At the DD-r²SCANH with spin-orbit coupling level, strontium calcium oxide (SrCaO2) [R-3m, #166] shows a difference between the lowest direct and fundamental band gaps (E_dir − Eg) in DD-r2SCANH of 0.26 eV.
At the DD-r²SCANH with spin-orbit coupling level, thallium cadmium oxide (Tl2CdO2) [R-3m, #166] shows a difference between the lowest direct and fundamental band gaps (E_dir − Eg) in DD-r2SCANH of 1.06 eV.
At the DD-r²SCANH with spin-orbit coupling level, InSbS4 [P2/m, #10] shows a difference between the lowest direct and fundamental band gaps (E_dir − Eg) in DD-r2SCANH of 0.38 eV.
At the DD-r²SCANH with spin-orbit coupling level, WLiAsO6 [P4_2nm, #102] shows a difference between the lowest direct and fundamental band gaps (E_dir − Eg) in DD-r2SCANH of 0.15 eV.
According to DD-r²SCANH, Be2Si2C3 [P-4m2, #115] has a difference between the lowest direct and fundamental band gaps (E_dir − Eg) in DD-r2SCANH of 0.03 eV.
According to DD-r²SCANH with spin-orbit coupling, Zn3ScN3 [P63/mmc] has a difference between the lowest direct and fundamental band gaps (E_dir − Eg) in DD-r2SCANH of 0.00 eV.
At the DD-r²SCANH with spin-orbit coupling level, Hg2Ga2S5 [C2] shows a difference between the lowest direct and fundamental band gaps (E_dir − Eg) in DD-r2SCANH of 0.00 eV.
According to DD-r²SCANH with spin-orbit coupling, AlCu2MgSi3AsP8 [P-4, #81] has a difference between the lowest direct and fundamental band gaps (E_dir − Eg) in DD-r2SCANH of 0.00 eV.
According to DD-r²SCANH, Ca2BN2H [P2_1/m, #11] has a difference between the lowest direct and fundamental band gaps (E_dir − Eg) in DD-r2SCANH of 0.00 eV.
At the DD-r²SCANH with spin-orbit coupling level, sodium copper arsenide (Na2CuAs) [Cmcm, #63] shows a difference between the lowest direct and fundamental band gaps (E_dir − Eg) in DD-r2SCANH of 0.12 eV.
At the DD-r²SCANH with spin-orbit coupling level, stannite Cu2CdSiTe4 [I-42m] shows a difference between the lowest direct and fundamental band gaps (E_dir − Eg) in DD-r2SCANH of 0.04 eV.
According to DD-r²SCANH with spin-orbit coupling, lead titanium iodide (PbTiI6) [P-31c, #163] has a difference between the lowest direct and fundamental band gaps (E_dir − Eg) in DD-r2SCANH of 0.00 eV.
According to DD-r²SCANH with spin-orbit coupling, rubidium copper niobium telluride (Rb2CuNbTe4) [Fddd, #70] has a difference between the lowest direct and fundamental band gaps (E_dir − Eg) in DD-r2SCANH of 0.36 eV.
According to DD-r²SCANH, potassium samarium telluride (KSmTe2) [R-3m, #166] (remark: 4f levels left out) has a difference between the lowest direct and fundamental band gaps (E_dir − Eg) in DD-r2SCANH of 0.91 eV.
At the DD-r²SCANH with spin-orbit coupling level, bismuth aluminum tungsten oxide (BiAlWO6) [Pna2_1, #33] shows a difference between the lowest direct and fundamental band gaps (E_dir − Eg) in DD-r2SCANH of 0.11 eV.
At the DD-r²SCANH with spin-orbit coupling level, WSi2N4 [R3m] shows a difference between the lowest direct and fundamental band gaps (E_dir − Eg) in DD-r2SCANH of 0.15 eV.
According to DD-r²SCANH with spin-orbit coupling, inverse spinel SnZn2O4 [Imma, #74] has a difference between the lowest direct and fundamental band gaps (E_dir − Eg) in DD-r2SCANH of 0.00 eV.
At the DD-r²SCANH with spin-orbit coupling level, lithium cadmium aluminum arsenide (LiCdAl3As4) [P-43m, #215] shows a difference between the lowest direct and fundamental band gaps (E_dir − Eg) in DD-r2SCANH of 0.00 eV.
According to DD-r²SCANH with spin-orbit coupling, silver copper gallium oxide (AgCu2Ga3O6) [P-3m1, #164] has a difference between the lowest direct and fundamental band gaps (E_dir − Eg) in DD-r2SCANH of 1.28 eV.
According to DD-r²SCANH with spin-orbit coupling, PdZnAl4As4 [I-4] has a difference between the lowest direct and fundamental band gaps (E_dir − Eg) in DD-r2SCANH of 0.00 eV.
According to DD-r²SCANH with spin-orbit coupling, rubidium yttrium indium selenide (RbY2InSe4) [R-3m, #166] has a difference between the lowest direct and fundamental band gaps (E_dir − Eg) in DD-r2SCANH of 0.88 eV.
At the DD-r²SCANH level, scandium vanadium oxide (ScV7O19) [R-3, #148] shows a difference between the lowest direct and fundamental band gaps (E_dir − Eg) in DD-r2SCANH of 0.10 eV.
According to DD-r²SCANH, lithium vanadium oxide (Li3VO4) [Pmn2_1, #31] has a difference between the lowest direct and fundamental band gaps (E_dir − Eg) in DD-r2SCANH of 0.07 eV.
According to DD-r²SCANH with spin-orbit coupling, BeZnSi2N4 [Pc, #7] has a difference between the lowest direct and fundamental band gaps (E_dir − Eg) in DD-r2SCANH of 0.00 eV.